DFT results

breakup of the free negative ion B2Br4⁻ into BBr2BBr⁻ and Br fragments, parent molecule: diboron tetrabromide by ωB97M-V//ωB97X-D3(BJ) (remark: not checked against measurements; a ground state's spin is unsure) → dissociation energy at 0 K 4.17 eV